1. AlAs, fluorine interstitial defect (F_i), q = -1: r2SCAN distance from F to As (the 2nd to 5th nearest As) 2.93 Å, stretching force constant between F and As (the 2nd to 5th nearest As) 2.1 eV/Å², distance from F to As (the 6th nearest As) 3.13 Å, stretching force constant between F and As (the 6th nearest As) 1.0 eV/Å²